ωB97M-V//ωB97X-D3(BJ) run on gas-phase dissociation InEt2Cl → InEt2 + Cl (remark: not checked against measurements) finished: BDE(0 K) = 4.39 eV
HSE06 ΔSCF on r2SCAN geometries run on quartz (SiO₂) (P3₂21), Hᵢ-Hᵢ, charge 0, atom: Si with 4 O at 1.61 to 1.62 Å, 2.5 Å from the defect (remark: such values missed their lab check; the frozen core may make Si's shifts 10 to 20% too large) finished: Si 2p XPS chemical shift relative to the defect-free host = 0.07 eV
ωB97M-V/SMD//B3LYP-D4 with 12 explicit outer waters run on aqueous [YF3(H2O)4], capped octahedral, singlet finished: combined IAO charge of all outer-sphere H2O molecules = 0.14 e
RPBE//rev-vdW-DF2 run on CC(O)CO* → CCO* + CO* on Mo(111) finished: forward barrier Ea,fwd, referenced to the adsorbed reactant = 0.51 eV
PBEsol + Boltzmann transport with a constant mean free path run on cubic CaAuBi, at the r2SCAN equilibrium geometry (remark: the same calculation in r2SCAN missed its lab check; without dispersion, so weakly bound layers or chains may lie too far apart) finished: 295 K Hall concentration (unsigned, from the mean Hall coefficient) = 0.176 ×10²² cm⁻³, Hall mobility at 295 K normalized to a 1 nm mean free path = 5.42 cm²/Vs
transition-state theory on r2SCAN+rVV10 run on H:GaP(001)-2×2, reaction Mg(C5H5)2(g) + H* → MgC5H5* + C5H6(g) (exchange with a surface group; the molecule's C atom bonds to the surface group's H atom, and the rest of the molecule stays on the surface) at a surface P atom, one hydrogen atom per dimer, 1.18 nm² surface cell (remark: not checked against measurements) finished: lg(k/s⁻¹), adsorbed state → TS, at 400 °C = 5.5, lg(k/s⁻¹), adsorbed state → TS, at 550 °C = 6.9, lg(k/s⁻¹), adsorbed state → TS, at 700 °C = 7.8
optB88-vdW//rev-vdW-DF2 run on the reaction SiH2Cl2* → SiH2Cl* + Cl* on Si-terminated C54-TiSi2(111) precovered with 17.6 Ti per nm², 1.36 nm² cell (remark: the same calculation in rev-vdW-DF2 missed its lab check on clean surfaces' barriers; the program warned about an electronic state; an adsorbed state may be short-lived; no saddle, as the path falls straight to the products; a reactant or product has no intact minimum; further bonds break past the saddle) finished: proposed-path peak energy vs. separately adsorbed products = 4.04 eV
r2SCAN+rVV10 run on five-coordinate site of ScF₃(100), reaction Sc* + 3 F* + HCl(g) → Sc vacancy + ScF2Cl(g) + HF(g) at a top Sc atom (originally bonded to 5 F), lateral cell area of 1.62 nm² (remark: this method missed its lab check on which materials etch; the vacancy's form may be peculiar to r2SCAN+rVV10) finished: energy of the overall reaction per atom removed = 5.51 eV
r2SCAN+rVV10 run on polar orthorhombic ZrO₂ (space group 29) with cation-site Cd at 9.38% and compensating O vacancies on 4.69% of the O sublattice, cell and ions relaxed to zero stress, single Zr₂₉Cd₃O₆₁ SQS cell (remark: the polar phase is strongly distorted) finished: cell volume per cation = 34.22 Å³, mean polar shift of the anions from ideal fluorite positions = 0.209 angstrom
transition-state theory on optB88-vdW//r2SCAN+rVV10 run on non-crystalline HfO₂ with 6.7 surface OH groups per square nanometer, reaction O-H* + MoCl5 → O-MoCl4* + HCl at a full inhibitor layer of butanethiol (bound by BuSH + OH* → C4H9S* + H2O; 3.3 per nm²), 1.19 nm² periodic slab, gas held at 10 Pa (remark: not checked against measurements; from a constrained structure, not a true saddle; one patch of a glass that a learned potential made; the products lie above the transition state; with estimated vibrations) finished: log10(net TOF / s⁻¹) at 250 °C, without competing reactions = -2.5, log10(net TOF / s⁻¹) at 400 °C, without competing reactions = -1.9, log10(net TOF / s⁻¹) at 550 °C, without competing reactions = -1.9
r2SCAN ΔSCF on r2SCAN+rVV10 geometries run on adsorbate-free Rh(111), Si atom (bonded to 2 Cl, and to 3 Rh of the surface) of intact adsorbed SiCl2, coverage = 1.01/nm2 (remark: not checked against measurements; at best metastable, as a reacted form is lower) finished: Si 2p3/2 binding energy shift relative to Si bonded to 2 Cl in gas-phase SiCl₂, with the work function of the adsorbate-free surface added = -3.80 eV, initial-state (IS) shift of the Si 2p3/2 core-electron binding energy from that of Si attached to 2 Cl in gaseous SiCl₂, corrected by adding the adsorbate-free surface's work function = -0.11 eV, relaxation contribution to the Si 2p3/2 chemical shift relative to Si bonded to 2 Cl in the free SiCl₂ molecule, after addition of the adsorbate-free substrate's work function = -3.69 eV
r2SCAN+rVV10 with HSE06 band edges run on orthorhombic GeSe, point defect Hᵢ finished: most positive thermodynamically stable charge state = 1 e, minimum stable charge q_min = -1 e
DFT-r2SCAN run on a-InGaZnO (In:Ga:Zn = 5:1:6), O atom (bonded to 1 In and 3 Zn; 3.04 Å from the defect) at an O vacancy (charge 0; the missing O was bonded to 1 In and 3 Zn; nearest metals In at 1.5 Å, Zn at 1.8 Å, Zn at 1.9 Å, Zn at 2.6 Å and Zn at 3.0 Å) (remark: such values missed their lab check; a learned potential made the glass) finished: ¹⁷O quadrupolar coupling constant C_Q = -3.55 MHz, electric-field-gradient (EFG) asymmetry η = 0.34
transition-state theory on ωB97M-V//r2SCAN+rVV10 run on amorphous Si₃N₄ with 4.3×10¹⁴ cm⁻² NH₂ and 4.3×10¹⁴ cm⁻² NH, reaction [C6H4N3]* + HfCp(NMe2)3 → NMe2* + [C6H4N3]Hf(C5H5)(NMe2)2 (HfCp(NMe2)3 = (cyclopentadienyl)tris(dimethylamido)hafnium) at a full inhibitor layer of benzotriazole (bound by benzotriazole + NH2* → C6H4N3* + NH3; 3.4 per nm²), less one molecule per cell,, 1.16 nm² periodic slab, gas held at 10 Pa (remark: not checked against measurements; its edge-sharing tetrahedra may be unusually reactive; one patch of a glass that a learned potential made; the slab has a lower form; with estimated vibrations) finished: log10 of the rate constant from the adsorbed state in s⁻¹ at 250 °C = -13.6
HSE06 (relaxed in HSE06) run on low-density a-InGaZnO₄ containing one V_O, ρ = 5.53 g cm⁻³, mean over samples, Fermi level at the conduction band minimum, against ½O₂ (remark: a learned potential made the glass; not checked against measurements) finished: E_form,min + E_mig (long-range), charge +2 = 3.99 eV
PBEsol on HSE06 geometries run on monoclinic ZrO2 (P21/c), La on Zr's site, charge +1, spin 1, about C1 symmetry, nucleus: Zr with 7 O at 2.03 to 2.45 Å, 2.06 Å from the atom with the most spin (remark: a lower, rearranged state exists) finished: ⁹¹Zr quadrupole coupling constant CQ = 28.0 MHz, net unpaired spin inside the atomic Voronoi polyhedron = -0.010 electrons
optB86b-vdW on r2SCAN geometries run on Ti3SiC2 (P63/mmc), W migration by the vacancy mechanism, on Si's site, paired with a vacancy of Si (remark: not checked against measurements; activation energies built on it missed their lab check) finished: migration energy in the (001) plane = 0.99 eV, maximum saddle-point energy of the dopant-moving jumps, with the lowest dopant–vacancy pair as zero = 0.99 eV
r2SCAN+rVV10 run on a-Hf₂Si₂O₅N₂, reaction Si-N + H2O → Si-OH + H-N of one molecule with one Si-N bond, at one 1.69 Å bond picked as typical, with the attacked Si bonded to 2 O and 2 N, and the leaving N to 3 Si at angles of 120° and 151° to the bond, in the product (remark: a learned potential made the glass; other bonds change too; the attacked bond doesn't fully break) finished: QTAIM charge of the attacked Si center = 3.19 e, Bader charge on the leaving N atom = -2.01 e, atoms-in-molecules (AIM) net charge of the molecule's oxygen = -1.48 e, net atomic charge of the transferred H from Bader analysis = 0.43 e
DFT-PBEsol run on Hf3Ni2Si3 (Cmcm), r2SCAN structure, axes a < b < c finished: ρλ along the a axis at constant λ = 28.0 ×10⁻¹⁶ Ω m², product of bulk resistivity and electron mean free path for current along b, with constant mean free path = 16.0 ×10⁻¹⁶ Ω m², product of bulk resistivity and electron mean free path for current along c, with constant mean free path = 15.6 ×10⁻¹⁶ Ω m², ρλ product (constant mean free path, from the direction-averaged conductivity) = 18.5 ×10⁻¹⁶ Ω m²
a collision-limit estimate on PBE0-D3(BJ) run on the gas-phase reaction InCl2(acac) → InCl2 + acac, acac: acetylacetonato (remark: not checked against measurements) finished: upper limit of log10 k∞ (k∞ in s⁻¹) at 200 °C = -17.9, upper limit of log10 k∞ (k∞ in s⁻¹) at 300 °C = -11.1, upper limit of log10 k∞ (k∞ in s⁻¹) at 400 °C = -6.4
r2SCAN with a full core hole run on a-InGaZnO (In:Ga:Zn = 4:1:1), O atom (neighbours In at 2.06 Å (which has 4 O), Ga at 2.14 Å (5 O), In at 2.19 Å (5 O), Zn at 2.28 Å (5 O); 2.59 Å from the defect) at an O vacancy (charge +2; the missing O was bonded to 3 In and 1 Ga; nearest metals In at 2.2 Å, In at 2.4 Å, Ga at 2.6 Å, In at 2.8 Å and In at 3.8 Å), broadening = 1 eV, energy calibrated to expt. ZnO peak (remark: not checked against measurements; a learned potential made the glass) finished: maximum cross-section σ_max of the 1st of 5 O K-edge absorption peaks = 0.44 Mb, O K-edge XANES peak height (absolute cross section, 2nd of 5 peaks) = 0.72 Mb, oxygen K-edge X-ray absorption cross section at peak 3 of 5 = 0.73 Mb, σ_abs at the 4th of 5 O K-edge maxima = 0.68 Mb, σ_abs at the 5th of 5 O K-edge maxima = 0.44 Mb
a collision-limit estimate on ωB97M(2)//PBE0-D3(BJ) run on gas-phase reaction YCp2(NHtBu) → YCp2 + NHtBu (remark: not checked against measurements) finished: upper limit of log10 k∞ (k∞ in s⁻¹) at 200 °C = -22.4, upper limit of log10 k∞ (k∞ in s⁻¹) at 300 °C = -14.9, upper limit of log10 k∞ (k∞ in s⁻¹) at 400 °C = -9.7
DFT-r2SCAN run on Mg and Ta co-doped wurtzite AlN (25% and 12.5% of cation sites, respectively), (0001) film, biaxial strain ε = -1%, one Al₃₀Mg₁₂Ta₆N₄₈ quasirandom cell, no domain walls (remark: not checked against measurements) finished: piezoelectric tensor element e33 = 1.67 C m⁻², piezoelectric tensor element e31 = -0.59 C m⁻², piezoelectric tensor element e15 = -0.33 C m⁻², effective thin-film piezoelectric coefficient e31,f = -1.29 C m⁻²
vdW-DF2 run on W(CO)₆ on O-precovered Ru(0001) (quarter monolayer, hcp hollows, 2×2 periodicity), non-dissociative adsorption, θ = 0.99 nm⁻² (remark: at best metastable, as a reacted form is lower in r2SCAN+rVV10) finished: length of the shortest adsorbate-to-surface W-Ru bond = 2.98 angstrom
ωB97X-D3(BJ) run on gaseous InF2⁻, singlet, anion of: indium difluoride finished: r(In-F) (center to ligand) = 2.080 angstrom, F–In–F valence angle = 97 °
r2SCAN+rVV10//rev-vdW-DF2 run on Ir(cod)Cp adsorbed on Ir(111), cod: 1,5-cyclooctadiene (remark: the same calculation in rev-vdW-DF2 missed its lab check on binding energies) finished: harmonic free energy of adsorption at 10 Pa and 200 °C = -0.22 eV, harmonic free energy of adsorption at 10 Pa and 300 °C = 0.07 eV, harmonic free energy of adsorption at 10 Pa and 400 °C = 0.36 eV
HSE06 on r2SCAN geometries run on amorphous Ga₂O₃, Ga atom (neighbours O at 1.86, 1.87, 1.91 and 1.92 Å; nearest metal Ga at 2.78 Å; 1.9 Å from the defect) at an O vacancy (charge +1; the missing O was bonded to 3 Ga; nearest metals Ga at 1.7 Å, Ga at 1.9 Å, Ga at 2.1 Å, Ga at 3.0 Å and Ga at 3.5 Å) (remark: a learned potential made the glass; this form is never the stable one in HSE06) finished: s-like net spin within the atom's PAW radius = 0.016 electrons, p-projected spin density integrated over the atomic PAW sphere = 0.020 electrons, l = 2 spin population in the atom's PAW augmentation sphere = 0.011 electrons
PBE0-D3(BJ)//ωB97X-D3(BJ) run on the gas-phase dissociative electron attachment e⁻ + SiH3(NHtBu) → SiH2(NHtBu)⁻ + H (remark: not checked against measurements) finished: thermochemical onset at 0 K = 2.62 eV
ωB97M-V//ωB97X-D3(BJ) run on the gas-phase dissociation RuH2Cl⁻ → RuHCl⁻ + H (remark: not checked against measurements) finished: dissociation energy (T = 0 K) = 2.59 eV
r2SCAN-D4//ωB97X-D3(BJ) run on gas-phase dissociative electron attachment e⁻ + MoCpF → MoF⁻ + Cp (remark: not checked against measurements; a ground state's spin is unsure) finished: thermochemical onset at 0 K = 3.13 eV
optB88-vdW//rev-vdW-DF2 run on the reaction Ir(cod)* → Ir* + cod* on Si-terminated IrSi(011) (axes b < a < c), cod: 1,5-cyclooctadiene (remark: this method puts whole depositions too far uphill) finished: surface reaction energy ΔE, each adsorbate in its own cell = 1.43 eV
RPBE + transition-state theory with r2SCAN vibrations run on HfSi₂ (Cmcm), no deviation from stoichiometry (remark: the same calculation in r2SCAN missed its lab check on diffusion in compounds; a lower path may exist) finished: activation energy for net-transport (non-tracer) diffusion of whole formula units along the a axis at 300 °C = 3.63 eV, log10 Da of whole formula units (Da in cm²/s, net transport along a, not tracer) at 100 °C = -49.3, log10 Da of whole formula units (Da in cm²/s, net transport along a, not tracer) at 300 °C = -32.2, log10 Da of whole formula units (Da in cm²/s, net transport along a, not tracer) at 400 °C = -27.5